Simulation summary

Al substituting for In (site 2 of 4) in In4TeSe2S (P3m1) (1 in 16) was studied in HSE06@PBE, where its theoretical largest gap near EF equals 0.789 eV and its theoretical HOMO-LUMO gap equals 0.789 eV.

trigonal C1 Hf3 N2 (P-3m1, #164) was studied in PBEsol, where its lattice parameter along the a axis equals 3.210 angstrom and its cell length c equals 7.824 angstrom.

Within PBEsol, rhombohedral In1 O6 Sc2 Y1 (R3, #146) (remark: doubtful: it includes the strain energy of another functional's geometry) is found to have a ΔH_mix relative to ScInO3 (R3c) and ScYO3 (R3c) of 10.22 meV per atom.

the (110) rocksalt scandium nitride surface (Fm-3m, #225) (6.3 Å thin film) was studied in AM05, where its ionization potential equals 3.03 eV.

Within MS2, the neutral point defect V_Sn in cubic Ge4 Si3 Sn1 (P-43m, #215) (relative to the pure elements, supercell of 32 atoms) (remark: doubtful: it includes the strain energy of another functional's geometry) is found to have a formation enthalpy of 2.97 eV.

The neutral point defect Ge_Si in tetragonal Ge1 Hf2 Si1 Te2 (P-4m2, #115) (relative to the pure elements, supercell of 24 atoms) was studied in r2SCAN (remark: doubtful: it relaxed to a cell whose proportions differ from the given one's by over 8%), where its formation enthalpy equals 0.06 eV.

Within r2SCAN, the (100) tetragonal Co2 Ge2 Y1 surface (I4/mmm, #139) (5.9 Å thin film) is found to have a DOS near EF (about ±0.2 eV) of 0.796 states/eV per atom.

trigonal Ge3 O8 Si1 (P3, #143) was studied in PBE, where its me* equals 0.52 m0.

Within rev-vdW-DF2, the (100) tetragonal STO surface (I4/mcm, #140) (8.2 Å thin film) (remark: doubtful: it includes the strain energy of another functional's geometry) is found to have a surface energy γ of 1.34 J m-2.

monoclinic Al1 Ga1 S2 Se1 (Cm, #8) was studied in rev-vdW-DF2 (remark: doubtful), where its hole effective mass mh* harmonically averaged over directions equals 0.892 m0.

Within PBE0@PBE, a neutral B-on-Ga antisite in GaBP2 (P3m1) (36-atom cell) is found to have a theoretical largest gap near EF of 1.881 eV and a theoretical HOMO-LUMO gap of 1.881 eV.

Within WC, the neutral point defect V_N in gamma-tin nitride (28-atom cell, Sn-rich growth conditions) (remark: doubtful: it includes the strain energy of another functional's geometry) is found to have a formation enthalpy of 1.58 eV.

The neutral point defect Va_V (site 2 of 2) in orthorhombic O8 Ti1 V3 (Cmmm, #65) (24 atoms per supercell) was studied in PBEsol, where its mean outward relaxation of the nearest neighbours around the defect equals 0.164 angstrom and its displacement d_max of the most displaced host atom equals 0.324 angstrom.

trigonal As3 Ga1 In2 (P3m1, #156) was studied in PET-OMAD-S (machine-learned potential), where its average volume per atom equals 26.4 Å^3/atom.

trigonal Ge2 Si1 Sn3 (P3m1, #156) was studied in SCAN (remark: doubtful), where its DOS near EF (about ±0.4 eV) equals 0.053 states/eV per atom.

the (10-10) wurtzite cadmium oxide surface (P63mc, #186) (15.5 Å thin film) was studied in LDA, where its conduction band minimum below the vacuum level equals 5.78 eV.